Within r2SCAN+D3(BJ), Ta10Nb2Ru3 (Cm) (remark: doubtful: it includes the strain energy of another functional's geometry) is found to have a mixing enthalpy with respect to R-3m Nb4Ru and R-3m Ta4Ru of -17.08 meV/atom. Ta2Nb2Ru (C2/m) was studied in r2SCAN+D3(BJ) (remark: doubtful: it includes the strain energy of another functional's geometry), where its mixing enthalpy with respect to R-3m Nb4Ru and R-3m Ta4Ru equals -43.84 meV/atom.